LiN4Ti3 (Cmmm) / r2SCAN / atomic volume 9 Å³ per atom
B2SeS (R3m) / r2SCAN / formation enthalpy -0.3 eV atom⁻¹
Os2Ir3PtBe4 (P4mm) / a learned potential, on a structure that the potential relaxed and DFT didn't / V_MLIP (MLIP-relaxed geometry, not DFT-relaxed) 11.41 Å³ per atom / MLIP formation energy (MLIP-relaxed structure, no DFT relaxation) -0.377 eV atom⁻¹ / MLIP energy above competing phases (MLIP-relaxed structure, no DFT relaxation) 135 meV atom⁻¹
Ba4IP2 (R-3m) / optB86b-vdW / atomic volume 43 Å³ per atom